Computed values

| Formula | Space group | Functional | Result |
|---|---|---|---|
| orthorhombic AlGa$_{2}$CuIr$_{2}$Zr$_{3}$ | Amm2 | DFT-r2SCAN | Cu–Al nearest-neighbor distance 2.52 Å; Cu–Ga nearest-neighbor distance 2.53 Å; Ir–Al nearest-neighbor distance 2.67 Å; Zr–Ir nearest-neighbor distance 2.76 Å |
| orthorhombic MgLi$_{2}$H$_{4}$ | Pbam | DFT-r2SCAN | Li–H nearest-neighbor distance 1.89 Å; Mg–H nearest-neighbor distance 1.94 Å |
| monoclinic MnSe$_{2}$O$_{8}$ | C2/m | r²SCAN+rVV10 | Se–O nearest-neighbor distance 1.58 Å; Mn–O nearest-neighbor distance 1.90 Å |
| Sr6P3F | Cmc21 | r²SCAN+rVV10 | Sr–F nearest-neighbor distance 2.46 Å; Sr–P nearest-neighbor distance 3.02 Å |
| orthorhombic CuRuZr$_{4}$ | Cmmm | DFT-r2SCAN | Zr–Cu nearest-neighbor distance 2.83 Å; Zr–Ru nearest-neighbor distance 2.83 Å |
| orthorhombic Os$_{2}$Tl$_{3}$NaO$_{9}$ | Cmcm | DFT-r2SCAN | Os–O nearest-neighbor distance 1.77 Å; Na–O nearest-neighbor distance 2.34 Å; Tl–O nearest-neighbor distance 2.89 Å |
| orthorhombic Bi$_{3}$Te$_{4}$ | Cmmm | r²SCAN+rVV10 | Bi–Te nearest-neighbor distance 3.12 Å |
| monoclinic C$_{4}$H$_{8}$N$_{6}$ | P2$_{1}$/c | r²SCAN+rVV10 | H–N nearest-neighbor distance 1.02 Å; C–H nearest-neighbor distance 1.09 Å; closest N–N contact distance 1.28 Å; C–N nearest-neighbor distance 1.29 Å |
| monoclinic TlCsO | C2/m | r²SCAN+rVV10 | Tl–O nearest-neighbor distance 2.32 Å; Cs–O nearest-neighbor distance 2.95 Å |
| orthorhombic AgRb$_{2}$BrF$_{8}$ | Immm | DFT-r2SCAN | Ag–F nearest-neighbor distance 1.92 Å; Br–F nearest-neighbor distance 1.92 Å; Rb–F nearest-neighbor distance 2.78 Å |
| Ag5Cu2F12 | Cm | r²SCAN+U | Cu–F nearest-neighbor distance 1.87 Å; Ag–F nearest-neighbor distance 2.11 Å |
| hexagonal TiH$_{2}$I$_{3}$ | P6$_{3}$/mmc | r²SCAN+U+rVV10 | closest H–H contact distance 0.75 Å; Ti–I nearest-neighbor distance 2.81 Å |